Crystal	Symmetry	Functional	Remark	Result
Ca2Ni4GaP3	P-4m2, tetragonal	r²SCAN	metallic, and in good metals electrons carry most of the heat	Pugh's ratio B/G 2.12; longitudinal wave speed c_L 6.11 km/s; transverse acoustic velocity 3.29 km/s; average elastic wave velocity v_m 3.67 km/s; Debye temperature θ_D 448 K; theoretical minimum κ_L 1.2 W/(m·K)
Ba6AsP2N	P2_1/c, monoclinic	r2SCAN+rVV10 shifted to the HSE06 gap	-	refractive index along the a axis at 589 nm 3.47; refractive index along c* at a wavelength of 589 nm 3.51; refractive index n_b at 589 nm 3.75
TaS2Br2	P-1	r2SCAN+rVV10 shifted to the HSE06 gap	-	calculated absorption onset relative to the band gap 0.22 eV; direct absorption edge (α = 10 μm⁻¹) 4.00 eV; direct absorption coefficient at 589 nm 0.00 per μm; limiting efficiency of a 0.5-micrometre-thick solar cell based on the direct absorption spectrum 8.9 %
Al4SiO8	C2/m	r2SCAN shifted to the HSE06 gap	-	direct absorption edge (α = 1 μm⁻¹) 7.43 eV; calculated absorption onset relative to the band gap 0.80 eV; direct absorption edge (α = 10 μm⁻¹) 8.17 eV; direct absorption coefficient at 589 nm 0.00 per μm; limiting efficiency of a 0.5-micrometre-thick solar cell based on the direct absorption spectrum 0.0 %